At the HISS level, Hg$_3$MgSeTe$_3$ (#160) shows a calculated band gap of 0.42 eV.
According to r2SCAN+D3(BJ), SnZnO$_3$ (#160) has a calculated band gap of 0.00 eV. In the lab, SnZnO3 (phase not stated) shows a band gap of 3.5 eV (1e+20 carriers per cm³).
At the HSE06 hybrid DFT level, the (001) surface of Pd2AsSe (P21/c) (5.7 Å film) shows a calculated band gap of 0.00 eV.
At the HSE06 hybrid DFT level, MgY3Ir2RhZn2 (Amm2) shows a calculated band gap of 0.00 eV.